Crystal  Symmetry  System  Method  Cell volume per atom [Å3/atom]
PtCuSn$_{2}$  P$\bar{3}$m1, No. 164  -1.6% (0001) biaxial strain  DFT (PBEsol)  19
Pt$_{2}$Ni$_{2}$SiGe$_{3}$  Pm, No. 6  -  DFT (PBEsol)  14